Q: What does r²SCAN give for La2Pt5Si2 (P4/mmm) (on the lattice of Y2Pt5Si2)?
A: The modulus of rigidity (Hill average) is 55.47 GPa, the E_Hill is 152.9 GPa, the C11 is 266.1 GPa, the C12 is 163.3 GPa, the C13 is 184.3 GPa and the C33 is 295.5 GPa.

Task: estimate the r2SCAN+rVV10 result for SnSb4Se7 (P-3m1, No. 164).
Answer: modulus of rigidity (Hill average) 23.45 GPa, E_Hill 58.40 GPa, C11 91.24 GPa, C12 26.84 GPa and C13 22.51 GPa

Q: What does PET-OMat-S (machine-learned potential) give for Fe10CoPt (P-1)?
A: The modulus of rigidity (Hill average) is 77.22 GPa, the E_Hill is 199.1 GPa, the Hill-averaged Poisson ratio is 0.289, the polycrystalline longitudinal elastic wave velocity v_l is 5.286 km s⁻¹, the isotropic aggregate V_S is 2.880 km s⁻¹ and the θ_D from elastic constants is 416.9 K.

Task: estimate the MACE-MPA-0 (machine-learned potential) result for MoIrCo3Ni3 (P-4m2, No. 115).
Answer: modulus of rigidity (Hill average) 110.4 GPa, E_Hill 283.3 GPa, C11 318.6 GPa, C12 165.9 GPa, C13 166.4 GPa and C33 321.9 GPa

Task: estimate the PET-MAD-S 1.6 (machine-learned potential) result for Li2HgSiSe3Te (Cm).
Answer: modulus of rigidity (Hill average) 16.03 GPa, E_Hill 41.54 GPa, Hill-averaged Poisson ratio 0.296, polycrystalline longitudinal elastic wave velocity v_l 3.350 km s⁻¹, isotropic aggregate V_S 1.804 km s⁻¹ and θ_D from elastic constants 203.5 K

Q: What does SevenNet-l3i5 (machine-learned potential) give for Cr6SnP (Pm-3, No. 200)?
A: The modulus of rigidity (Hill average) is 83.02 GPa, the E_Hill is 225.8 GPa, the C11 is 409.4 GPa, the C12 is 197.1 GPa, the C44 is 70.38 GPa and the Hill-averaged Poisson ratio is 0.360.

Task: estimate the MACE-MPA-0 (machine-learned potential) result for TaVCo (P4/nbm, No. 125).
Answer: modulus of rigidity (Hill average) 52.84 GPa, E_Hill 145.4 GPa, C11 278.5 GPa, C12 190.6 GPa, C13 135.8 GPa and C33 279.9 GPa

As measured, CoB (Pnma) has a Debye temperature of 696 K (calorimetric, low-temperature specific heat).
Task: estimate the HSE result for cobalt monoboride (Pnma, No. 62).
Answer: modulus of rigidity (Hill average) 178.6 GPa, E_Hill 456.5 GPa, Hill-averaged Poisson ratio 0.278, polycrystalline longitudinal elastic wave velocity v_l 8.628 km s⁻¹, isotropic aggregate V_S 4.782 km s⁻¹ and θ_D from elastic constants 813.3 K

Task: estimate the r²SCAN result for CdIn2O4 (P-42m).
Answer: modulus of rigidity (Hill average) 18.61 GPa, E_Hill 51.42 GPa, C11 84.45 GPa, C12 76.57 GPa and C13 61.78 GPa

Task: estimate the PET-OMat-S (machine-learned potential) result for Nb4ZrFe5 (P4/mmm) (at 6 GPa).
Answer: modulus of rigidity (Hill average) 52.28 GPa, E_Hill 144.1 GPa, C11 266.1 GPa, C12 160.4 GPa, C13 165.5 GPa and C33 263.8 GPa

Q: What does SevenNet-l3i5 (machine-learned potential) give for Li2ZnGeS2Se2 (Fmm2, No. 42)?
A: The modulus of rigidity (Hill average) is 16.12 GPa, the E_Hill is 42.42 GPa, the Hill-averaged Poisson ratio is 0.315, the polycrystalline longitudinal elastic wave velocity v_l is 4.118 km s⁻¹, the isotropic aggregate V_S is 2.139 km s⁻¹ and the θ_D from elastic constants is 254.2 K.

Q: What does PET-OMat-S (machine-learned potential) give for IrBO3 (R-3c, No. 167)?
A: The modulus of rigidity (Hill average) is 112.3 GPa, the E_Hill is 289.7 GPa, the C11 is 442.3 GPa, the C12 is 171.1 GPa, the C13 is 163.2 GPa and the C33 is 258.9 GPa.

Q: What does LDA give for Mg4S2SeTe (P-4m2, No. 115)?
A: The modulus of rigidity (Hill average) is 14.48 GPa, the E_Hill is 39.62 GPa, the C11 is 78.06 GPa, the C12 is 32.64 GPa and the C13 is 44.63 GPa.

Task: estimate the SevenNet-l3i5+D3(BJ) (machine-learned potential) result for BiTaO4 (P2/c).
Answer: modulus of rigidity (Hill average) 54.06 GPa, E_Hill 139.2 GPa, Hill-averaged Poisson ratio 0.287, polycrystalline longitudinal elastic wave velocity v_l 4.405 km s⁻¹, isotropic aggregate V_S 2.406 km s⁻¹ and θ_D from elastic constants 335.9 K

Q: What does SevenNet-l3i5 (machine-learned potential) give for MgAs2 (Cmce, No. 64)?
A: The modulus of rigidity (Hill average) is 18.44 GPa, the E_Hill is 49.35 GPa, the Hill-averaged Poisson ratio is 0.338, the polycrystalline longitudinal elastic wave velocity v_l is 4.172 km s⁻¹, the isotropic aggregate V_S is 2.064 km s⁻¹ and the θ_D from elastic constants is 245.2 K.

Q: What does MACE-MPA-0+D3(BJ) (machine-learned potential) give for CsLiTeBr4Cl2 (C2, No. 5)?
A: The modulus of rigidity (Hill average) is 4.03 GPa, the E_Hill is 10.82 GPa, the Hill-averaged Poisson ratio is 0.343, the polycrystalline longitudinal elastic wave velocity v_l is 2.237 km s⁻¹, the isotropic aggregate V_S is 1.093 km s⁻¹ and the θ_D from elastic constants is 110.7 K.

Task: estimate the EAM (force field) result for Ti4CoAg (P4/mmm) (remark: doubtful: it relaxed to a cell whose proportions differ from the given one's by over 8%).
Answer: modulus of rigidity (Hill average) 35.21 GPa, E_Hill 95.23 GPa, C11 150.3 GPa, C12 65.30 GPa, C13 102.5 GPa and C33 130.7 GPa

Q: What does PET-OMat-S (machine-learned potential) give for PtPdPb4 (P4/mmm, No. 123)?
A: The modulus of rigidity (Hill average) is 12.35 GPa, the E_Hill is 34.66 GPa, the C11 is 75.49 GPa, the C12 is 60.77 GPa, the C13 is 42.54 GPa and the C33 is 93.12 GPa.

Task: estimate the r2SCAN+D3(BJ) result for Hf2SnSe6 (P-31m, No. 162).
Answer: modulus of rigidity (Hill average) 19.71 GPa, E_Hill 49.12 GPa, C11 110.0 GPa, C12 30.33 GPa and C13 9.26 GPa

Task: estimate the MACE-MPA-0 (machine-learned potential) result for CsGeBiI6 (P-31m).
Answer: modulus of rigidity (Hill average) 2.33 GPa, E_Hill 6.39 GPa, max. Γ phonon freq. (computed cell) 186.4 cm⁻¹, relative energy vs. P312 ordering 48.87 meV per atom, Hill-averaged Poisson ratio 0.373 and polycrystalline longitudinal elastic wave velocity v_l 1.646 km s⁻¹

Q: What does EAM (force field) give for Co3Ag2Cu (C2/m, No. 12)?
A: The modulus of rigidity (Hill average) is 41.22 GPa, the E_Hill is 112.9 GPa, the Hill-averaged Poisson ratio is 0.369, the polycrystalline longitudinal elastic wave velocity v_l is 4.614 km s⁻¹, the isotropic aggregate V_S is 2.101 km s⁻¹ and the θ_D from elastic constants is 296.0 K.

Q: What does MACE-MPA-0 (machine-learned potential) give for ZrRuOsAl (F-43m, No. 216) (in the unit cell of ZrRuFeAl)?
A: The modulus of rigidity (Hill average) is 120.0 GPa, the E_Hill is 313.1 GPa, the C11 is 446.1 GPa, the C12 is 178.7 GPa, the C44 is 111.6 GPa and the Hill-averaged Poisson ratio is 0.305.

Q: What does r2SCAN+D3(BJ) give for C8H6Se2 (P2_1/c, No. 14)?
A: The modulus of rigidity (Hill average) is 3.74 GPa, the E_Hill is 10.09 GPa and the Hill-averaged Poisson ratio is 0.351.

Task: estimate the PET-OMat-S (machine-learned potential) result for Hf2ZrN2 (R3m).
Answer: modulus of rigidity (Hill average) 106.2 GPa, E_Hill 268.0 GPa, C11 354.3 GPa, C12 96.79 GPa, C13 113.4 GPa and C33 336.3 GPa

Task: estimate the PET-OMat-S (machine-learned potential) result for Ir2Co2NiAl5 (C2/m).
Answer: modulus of rigidity (Hill average) 71.51 GPa, E_Hill 190.2 GPa, Hill-averaged Poisson ratio 0.330, polycrystalline longitudinal elastic wave velocity v_l 5.552 km s⁻¹, isotropic aggregate V_S 2.798 km s⁻¹ and θ_D from elastic constants 400.9 K

Task: estimate the SevenNet-0 (machine-learned potential) result for LaPd4Zn (F-43m).
Answer: modulus of rigidity (Hill average) 14.90 GPa, E_Hill 42.98 GPa, E − E(Cmmm) 103.7 meV per atom, Hill-averaged Poisson ratio 0.443, polycrystalline longitudinal elastic wave velocity v_l 3.911 km s⁻¹ and isotropic aggregate V_S 1.256 km s⁻¹

Task: estimate the SevenNet-l3i5 (machine-learned potential) result for TmNiGe (P6_3/mmc, No. 194).
Answer: modulus of rigidity (Hill average) 35.18 GPa, E_Hill 93.91 GPa, Hill-averaged Poisson ratio 0.335, polycrystalline longitudinal elastic wave velocity v_l 3.891 km s⁻¹, isotropic aggregate V_S 1.940 km s⁻¹ and θ_D from elastic constants 248.3 K

Task: estimate the PET-OMat-S (machine-learned potential) result for Nb3RhCo4Ir4 (P2/m, No. 10).
Answer: modulus of rigidity (Hill average) 147.9 GPa, E_Hill 372.5 GPa, Hill-averaged Poisson ratio 0.259, polycrystalline longitudinal elastic wave velocity v_l 5.738 km s⁻¹, isotropic aggregate V_S 3.272 km s⁻¹ and θ_D from elastic constants 450.4 K

Task: estimate the rVV10 result for C26H12F6P2S4 (P-1, No. 2).
Answer: modulus of rigidity (Hill average) 4.78 GPa, E_Hill 12.87 GPa, Hill-averaged Poisson ratio 0.348 and harmonic mean of the directional hole effective masses 3.083 m₀

Task: estimate the PET-OMat-S (machine-learned potential) result for MgCuAgI4 (Aem2, No. 39).
Answer: modulus of rigidity (Hill average) 6.71 GPa, E_Hill 17.36 GPa, max. Γ phonon freq. (computed cell) 249.0 cm⁻¹, relative energy vs. I-4 ordering 2.739 meV per atom, Hill-averaged Poisson ratio 0.294 and polycrystalline longitudinal elastic wave velocity v_l 2.236 km s⁻¹

Q: What does MACE-MPA-0 (machine-learned potential) give for Al4Te3Se3 (Cm)?
A: The modulus of rigidity (Hill average) is 15.07 GPa, the E_Hill is 38.02 GPa, the Hill-averaged Poisson ratio is 0.262, the polycrystalline longitudinal elastic wave velocity v_l is 3.451 km s⁻¹, the isotropic aggregate V_S is 1.961 km s⁻¹ and the θ_D from elastic constants is 207.0 K.

Task: estimate the MACE-MPA-0 (machine-learned potential) result for ZrPt3Ge2Si2 (Pm, No. 6).
Answer: modulus of rigidity (Hill average) 32.07 GPa, E_Hill 88.60 GPa, Hill-averaged Poisson ratio 0.382, polycrystalline longitudinal elastic wave velocity v_l 3.918 km s⁻¹, isotropic aggregate V_S 1.714 km s⁻¹ and θ_D from elastic constants 225.5 K